{"compound": "orthorhombic In2AlAsSb2", "space_group": "Imm2", "system": "biaxial ε_∥ = -3%, (001) plane", "method": "SevenNet-0 (machine-learned potential)", "lowest optical phonon at the zone centre (negative if imaginary) [cm⁻¹]": 41.74}